Formula; Space group; Case; Method; Remark; Result
BaSiN2(010) covered by Ir(110); -; -; r²SCAN+rVV10 with HSE06 band edges; this method failed a lab check: a barrier's change between two metals on one substrate; "electron barrier 2.27 eV; hole barrier 1.87 eV"
Ta(110)/CaZrO3(001) (orthorhombic perovskite structure); -; -; r²SCAN+rVV10; this method failed a lab check: a work of adhesion's change between two substrates; "work of separation 2.25 J/m²; work of adhesion (at most twice the metal's surface energy) 2.25 J/m²; contact angle 102 degrees"
CsPbCl3(100)/NiO(100) heterojunction; -; -; r²SCAN+rVV10 with HSE06 band edges; -; "valence offset (film less substrate) 0.632 eV; conduction offset (film less substrate) -2.44 eV"
tetragonal GeO2(100) on SnO2(110); -; -; r²SCAN+rVV10; -; "work of separation 1.21 J/m²; shortest distance across 1.81 Å; interface dipole 0.602 eV"
MgHf2Ti2Hg4B4; P-3m1; (0001) slab; DFT-PBEsol; -; work function 4.74 eV
MoS2/WSSe heterobilayer; -; -; r²SCAN+rVV10 with HSE06 band edges; -; electron barrier from the lower sheet into the upper -0.809 eV
NaBr(100)/AlInAs2(001) [zincblende (100)] heterojunction; -; -; r²SCAN+rVV10 with HSE06 band edges; -; "valence offset (film less substrate) -2.98 eV; conduction offset (film less substrate) 0.963 eV"
CdO(100) on Ga2AsP(100) [zincblende (110)]; -; -; r²SCAN+rVV10; -; "work of separation 0.883 J/m²; shortest distance across 1.90 Å; interface dipole -1.36 eV"
BaCuAlSi2S7; P3_1; (01-13) slab; DFT-r2SCAN; -; surface energy 0.42 J/m2
Fm-3m TiC(100) on Fm-3m NaBr(100); -; -; r²SCAN+rVV10 with HSE06 band edges; this method failed a lab check: a barrier's change between two metals on one substrate; "electron barrier 2.31 eV; hole barrier 3.03 eV"
HfNiAl; P-62m; -; DFT-r2SCAN; -; volume 15.4 Å³/atom
W(110)/ZnO(11−20) (wurtzite structure); -; -; r²SCAN+rVV10; this method failed a lab check: a work of adhesion's change between two substrates; "work of separation 2.48 J/m²; work of adhesion (at most twice the metal's surface energy) 2.48 J/m²; contact angle 112 degrees"